At the MACE-MPA-0 (machine-learned potential) level, Ti6GaO (titanium gallium oxide) (R-3) shows an incompressibility of 130 GPa.
At the DFT-r2SCAN level, CuAu4Sn (C2/m) shows an incompressibility of 117 GPa.
According to EAM (force field), the Ti-Co-Al compound TiCo2Al2 (I4/mmm) has an incompressibility of 100 GPa.
According to DFT-PBEsol, the Pd-Pt-Ag compound Pd3Pt3Ag2 (P2/m) has an incompressibility of 209 GPa.
According to DFT-PBEsol, the Ca-Pd-Ga compound CaPd2Ga3 (P6/mmm) has an incompressibility of 103 GPa.
According to SevenNet-l3i5+D3(BJ) (machine-learned potential), aluminum niobate (P2/c) has an incompressibility of 199 GPa.
According to Stillinger-Weber (force field), CdSe3Te3Zn5 (P3m1) has an incompressibility of 68 GPa.
At the PET-OMAD-S (machine-learned potential) level, NbZr2CN2 (I4mm) shows an incompressibility of 247 GPa.